Task: estimate the r2SCAN ΔSCF result for an Au$_\text{Ti}$ center in rutile (titanium dioxide) (charge -3, atom: Ti with 6 O at 1.82 to 2.01 Å, 3.6 Å from the defect) (remark: such values missed their lab check, which had only other elements).
Answer: initial-state part of the Ti 2p shift (relative to the perfect crystal) -0.43 eV